Computed values

According to PBEsol, a sheet of MnGeCl6 [R3] (1 layer) has a largest spin moment on one atom of 4.271 μB.
According to HSE06, LiCu2F5 [Cmcm] has a largest spin moment on one atom of 0.834 μB.
According to PBE, Vac_Li^{×} in LiC [Immm] (-1% biaxial strain in the (001) plane, 64-atom supercell) has a largest spin moment on one atom of 0.036 μB.
According to PBE, the (100) surface plane of CrGeTe2 [Pnnm] (t_film = 6.8 Å) has a largest spin moment on one atom of 3.356 μB.
According to PBE, a neutral O vacancy (next to 2 Hf and 1 V) in HfVO4 [Cmmm] (24-atom cell) (remark: doubtful) has a largest spin moment on one atom of 1.251 μB.
According to PBEsol, a film, in (0001) orientation, of Fe (iron) (roughly 10 Å in thickness, outermost Fe sites occupied by Ru) (remark: doubtful) has a largest spin moment on one atom of 0.260 μB.
According to PBEsol, the (110) surface plane of FeMn [Pm-3m] (t_film = 5.9 Å) (remark: doubtful: two programs disagree under PBEsol) has a largest spin moment on one atom of 1.987 μB.
According to PBE+U, the (001) surface of CoF2 [P42/mnm] (8.0 Å film) has a largest spin moment on one atom of 2.773 μB.